First-principles data

zinc-blende BAs, Cr in an interstitial position (Cr_i), neutral, defect concentration 1 × 10²⁰ cm⁻³ by r²SCAN + T-matrix and Boltzmann transport (remark: this method missed its lab check) → mode-averaged phonon-defect scattering rate at 1.5 THz with only the interatomic force constants (IFCs) perturbed 0.35 ns⁻¹, mode-averaged phonon-defect scattering rate at 2 THz with only the interatomic force constants (IFCs) perturbed 1.3 ns⁻¹, mode-averaged phonon-defect scattering rate at 3 THz with only the interatomic force constants (IFCs) perturbed 15 ns⁻¹, mode-averaged phonon-defect scattering rate at 4 THz with only the interatomic force constants (IFCs) perturbed 140 ns⁻¹, mode-averaged phonon-defect scattering rate at 6 THz with only the interatomic force constants (IFCs) perturbed 110 ns⁻¹, mode-averaged phonon-defect scattering rate at 8 THz with only the interatomic force constants (IFCs) perturbed 87 ns⁻¹
substitutional Al on the Zr site with a paired O vacancy at the 180° domain boundary on the (010) plane in polar Pca2₁ ZrO2, Pbca-like wall with tetragonal mode reversed and polar layers in registry, q = +1, defect pair at (0, 0, 0) and (-0.25, -0.25, 0.25) in the nonpolar parent cell, 3-fold coordinated O site, one pair per 54 Å² of wall, wall motion with O passing through the cation plane by r²SCAN on r²SCAN+rVV10 geometries (remark: not checked against measurements) → clean-wall barrier for an equal wall area 0.688 eV
an isolated pair of neutral Cl and Se atoms, lowest electronic state found, classical scattering by the repulsive part of the potential, by centre-of-mass energy by scalar-relativistic LDA (remark: not checked against measurements) → MTCS at 100 eV 3.73 Å², MTCS at 300 eV 2.19 Å², MTCS at 1000 eV 1.08 Å², MTCS at 3000 eV 0.518 Å²
gas-phase ion-pair formation e⁻ + MoMeF5 → MoMeF4⁺ + F⁻ + e⁻ by B2GP-PLYP-D3(BJ)//ωB97X-D3(BJ) (remark: not checked against measurements; a ground state's spin is unsure) → thermodynamic threshold (T = 0 K) 9.10 eV
CH3O adsorbed on the Ni/Si termination of NiSi(111) by optB88-vdW//rev-vdW-DF2 (remark: the same calculation in rev-vdW-DF2 missed its lab check) → E_f [CH4(g)/H2O(g)/H2(g) reference] -0.48 eV
InAs (F-43m) with Mg on 6.25% of the In sites (1.1×10²¹ cm⁻³), periodic array of neutral dopants, at the undoped r2SCAN+rVV10 lattice, no spin-orbit coupling by r2SCAN (remark: the same calculation in HSE06 missed its lab check) → calculated change in the gap between the host-like VBM and CBM on doping 0.161 eV
neutral Ca atom interacting with a neutral Ga atom in vacuum, lowest electronic state found, unrestricted calculation by scalar-relativistic ωB97M-V (remark: unlike r2SCAN's) → N↑ − N↓ at 1 Å separation 1, N↑ − N↓ at 2.6 Å separation 1
clean molybdenum (110) surface, reaction MoO2Cl2 → MoO2Cl* + Cl* at a full inhibitor layer of hexamethyldisilazane (bound by SiMe3(NHSiMe3) → SiC3H10N* + SiC3H9*; 1.3 per nm²), lateral cell area: 1.54 nm² by rev-vdW-DF2//r²SCAN+rVV10 (remark: not checked against measurements; an unconfirmed saddle; the inhibitors move aside, over an unknown barrier) → ETS relative to the separated reactants -3.41 eV
beta-Ga2O3 in No. 12, Ti-on-Ga substitution (Ti_Ga), Ga_oct site, charge state +1, n_def = 1 × 10²⁰ cm⁻³, scattering by free carriers not included by HSE06 (partly with r²SCAN force constants) + T-matrix and Boltzmann transport (remark: the same calculation in r2SCAN missed its lab check on dopants that give free carriers; the change in the bonds probably reaches beyond the atoms calculated; the longest shear waves are probably too slow) → mode-averaged phonon scattering rate at 1 THz due solely to defect-induced mass disorder 0.0076 ns⁻¹
amorphous indium gallium zinc oxide with an atomic ratio of In:Ga:Zn = 3:1:2, In atom (bonded to 6 O; 3.35 Å from the defect) at interstitial H (charge +1; as a hydroxyl; nearest metals Zn at 2.2 Å, Ga at 2.5 Å, In at 2.6 Å, In at 2.9 Å and In at 2.9 Å) by HSE06 on r²SCAN geometries (remark: such values missed their lab check, which had only other elements; a learned potential made the glass) → ¹¹⁵In quadrupole coupling C_Q (eQV_zz/h) -73 MHz
dissociative ionization of gaseous Al(CF3)Cl2 to AlCl2⁺ + CF3 + 2e⁻ by electron impact by CCSD(T)//ωB97X-D3(BJ) (remark: not checked against measurements) → thermodynamic threshold (T = 0 K) 11.13 eV
an isolated pair of neutral H and Se atoms, lowest electronic state found by scalar-relativistic r²SCAN → HOMO level at 0.6 Å separation -6.67 eV, HOMO level at 0.7 Å separation -6.49 eV, HOMO level at 0.8 Å separation -6.37 eV, HOMO level at 0.9 Å separation -6.29 eV, HOMO level at 1 Å separation -6.23 eV, HOMO level at 1.1 Å separation -6.18 eV
Cu2LiSi in No. 225 by r2SCAN (remark: not checked against measurements) → EPC constant λ 0.282, transport e-ph coupling strength λtr 0.302, logarithmically averaged phonon energy ħω_log 19.4 meV
gaseous SiF(OMe), name: fluoro(methoxo)silicon by ωB97M-V without VV10//ωB97X-D3(BJ) → permanent dipole moment (PDM) 1.34 D
bare TiN(100), tricarbonyl(1,3-cyclohexadiene)ruthenium adsorbed on a full inhibitor layer of acetylacetone (enol) (bound by Hacac → C5H7O2* + ½ H2; 3.4 per nm²), 1.78 nm² cell, gas at 10 Pa by transition-state theory on r²SCAN+rVV10 (remark: not checked against measurements; its electronic state is in doubt; with estimated vibrations) → log10 θ_mol,eq (fractional, non-reactive) at 250 °C -9.7
4H-SiC, B-on-Si substitution (B_Si), global-minimum configuration found for each charge state by DD-r²SCAN (remark: not checked against measurements) → relaxation volume ΔV_rel of the -1 charge state, Fermi energy at the valence band edge -6.0 Å³, Ω_rel for q = -1 with EF at the conduction-band minimum -6.5 Å³, biaxial strain coefficient of the formation energy ((001) plane, tensile strain positive) in charge state -1, Fermi energy at the valence-band maximum 197 meV/%, strain coefficient of the formation energy for uniaxial stress along [100], tension positive, charge state q = -1, EF = VBM 79 meV/%
Ge in No. 227, 1/2[1-10](111) slip, on the shuffle plane, 3% out-of-plane compression, constant-stress work term included by r2SCAN → magnitude of the slip vector 4.014 angstrom
C2H4(ads) → CH2CH(ads) + H(ads) on C54-TiSi2(131) (Si/Ti termination, a < b < c) by harmonic transition-state theory on rev-vdW-DF2 (remark: this method missed its lab check on barriers; the barrier may be too low, as DFT didn't follow the whole path) → log10(kf/s⁻¹) at 200 °C 5.6, log10(kf/s⁻¹) at 300 °C 7.0, log10(kf/s⁻¹) at 400 °C 8.0, log10 of the reverse reaction rate per site in s⁻¹ at unit coverages and 300 °C 5.3, reactive sticking coefficient at 300 °C (log10) 0.0
planar-constrained hexagonal h-GaN with 4.17% of the cations replaced by Gd, stress-free, Ga46Gd2N48 SQS supercell, one configuration by LDA (remark: not checked against measurements) → E − Ewz 451.8 meV per formula unit
the aqueous cleavage of the Si-N bond of Si(NH2)3-N(SiH3)2 (a cluster model of silicon nitride) by NH2O⁻, 3 further explicit waters, etchant at 1 mol/L, associative path by LC-ωPBE-D3(BJ)/SMD//B3LYP-D4 (remark: this method missed its lab check) → complexation free energy at 25 °C (reactant complex minus separated reactants) 22.3 kJ mol⁻¹, Gibbs energy of activation Δ‡G for TS1 measured from the isolated reactants (formation of the Si-O bond, 25 °C) 97.0 kJ mol⁻¹, ΔG of the adduct intermediate with respect to the separate reactants at 25 °C 37.9 kJ mol⁻¹, Gibbs free energy of TS2 (Si–N bond cleavage) relative to the separated reactants at 25 °C 67.6 kJ mol⁻¹, relative free energy of the product complex (PC) at 25 °C, with the sum of the isolated reactants set to zero 4.5 kJ mol⁻¹
P21/c HfO2 with 6.25% of the cations replaced by Ti, on a (001) polar-phase template at -3% epitaxial strain, in its own energetically favored orientation, one Hf30Ti2O64 quasirandom configuration by r²SCAN+rVV10 → Bader charge of Ti (average) 2.35 e, Bader charge of Hf (average) 2.71 e, Bader charge of O (average) -1.34 e
neutral Kr atom interacting with a neutral Xe atom in vacuum, lowest-lying state found, central collision (b = 0), energy in the centre-of-mass frame by scalar-relativistic LDA (remark: the same calculation in r2SCAN missed its lab check on noble gases' repulsion below 80 eV) → turning-point distance for a collision energy of 1 eV 2.742 angstrom, turning-point distance for a collision energy of 3 eV 2.423 angstrom, turning-point distance for a collision energy of 10 eV 2.032 angstrom, turning-point distance for a collision energy of 30 eV 1.648 angstrom, turning-point distance for a collision energy of 100 eV 1.265 angstrom, turning-point distance for a collision energy of 300 eV 0.958 angstrom
bare Pt(111), reaction RuCpEt(CO)2 → C9H9O2Ru* + H* (by C-H scission; RuCpEt(CO)2 = dicarbonyl(cyclopentadienyl)(ethyl)ruthenium), 1.07 nm² cell, gas at 10 Pa by transition-state theory on rev-vdW-DF2//r²SCAN+rVV10 (remark: this method missed its lab check on sticking probabilities; assumes that the H is carried off; its electronic state is in doubt; with estimated vibrations) → log10 of the net turnover frequency in s⁻¹ at 150 °C, neglecting competing reactions 4.2, log10 of the net turnover frequency in s⁻¹ at 250 °C, neglecting competing reactions 4.2, log10 of the net turnover frequency in s⁻¹ at 350 °C, neglecting competing reactions 4.1, log10 of the net turnover frequency in s⁻¹ at 450 °C, neglecting competing reactions 4.1
an adlayer of C6H6 on Al-terminated Al3Ti(110), 1.87 nm² cell by rev-vdW-DF2 (remark: at best metastable in rev-vdW-DF2; a forced packing, past saturation) → Φ at 4.3 adsorbates per nm² 4.17 eV